DFT results

Calculations on thermal ALD of rhodium films on the (111) surface of rhodium from successive pulses of [Rh(η5-C5H4Et)(CO)2], CH3CH2I and H2 (doses: 10 Pa for 2 s then 100 Pa for 10 s then 100 Pa for 10 s, with 5 s purges) with a mean-field microkinetic model on optB88-vdW//rev-vdW-DF2 (worse than guessing on published processes) (remark: this model missed its lab check; the model has no sink for the precursor's carbon, so any that stays limits growth; no sign that the precursor is stable; the window has gaps) yield a highest temperature of the ALD window, scanned from 50 to 400 °C of 400 °C.